With HISS, we obtain for three-coordinate Sb bonded to three Si atoms in place of a dangling-bond C near the boundary between SiO$_{2}$ and the ±(0001) faces of 4H-SiC (1.0 Å deep in 4H-SiC, interface 2, C-face (000-1) 4H-SiC/SiO$_{2}$) (remark: one site in one model; its depth differs with its charge; the same calculation in HSE06 missed its lab check) a position of the +1/0 charge transition level relative to the valence-band maximum of 4H-SiC of 0.65 eV.